Simulation summary

Compound & System & Theory & Remark & Result \\
\hline
OH-terminated amorphous HfO2 (6.7 OH nm⁻²) & reaction MoCl5 → MoCl4* + Cl* at a full inhibitor layer of acetylacetone (enol) (bound by Hacac + OH* → C5H7O2* + H2O; 3.3 per nm²), 1.19 nm² cell, gas at 10 Pa & transition-state theory on rev-vdW-DF2//r2SCAN+rVV10 & not checked against measurements; an electron may have moved between the precursor and the surface; from a constrained structure, not a true saddle; in the adsorbed product the ligand only bridges to the surface; one patch of a glass that a learned potential made; the adsorbed precursor is ionized, so this holds only at about one per cell; the product can fall back, so it assumes a further step that takes 1 s; the top may be a constrained point on the way into the layer; the top of the way in, as none of the reaction's own was located; with estimated vibrations & base-10 logarithm of the per-site net rate in s⁻¹ at 250 °C, assuming no competing reactions -21.4; base-10 logarithm of the per-site net rate in s⁻¹ at 400 °C, assuming no competing reactions -19.7; base-10 logarithm of the per-site net rate in s⁻¹ at 550 °C, assuming no competing reactions -18.6 \\
TiN(100) (clean surface) & tris(cyclopentadienyl)lanthanum adsorbed on a full inhibitor layer of aniline (bound by aniline → C6H6N* + ½ H2; 4.5 per nm²), less one molecule per cell,, 1.78 nm² cell & transition-state theory on r2SCAN+rVV10 & not checked against measurements; with estimated vibrations & E_a(molecular desorption, 250 °C) in the Arrhenius rate law 0.85 eV; log10(A_des / s⁻¹) for molecular desorption at 250 °C 17.6; log10 of the first-order rate constant for molecular desorption in s⁻¹ at 150 °C 7.4; log10 of the first-order rate constant for molecular desorption in s⁻¹ at 250 °C 9.4; log10 of the first-order rate constant for molecular desorption in s⁻¹ at 350 °C 10.7 \\